compound, space group, theory, remark, result
MnAl2O4 spinel, Fd-3m, r²SCAN, -, electron effective mass m* 0.38 m₀
orthorhombic ordered Sn0.5Ge0.5O2, Pmn2_1, DFT-LDA, -, directionally averaged hole effective mass (harmonic mean) 1.426 m₀
orthorhombic HfGeSi2O8, P222_1, GGA-PBEsol, -, electron effective mass m* 0.43 m₀
PdCrO2, C2/m, SCAN, doubtful: it includes the strain energy of another functional's geometry, formation energy per atom -1.82 eV/atom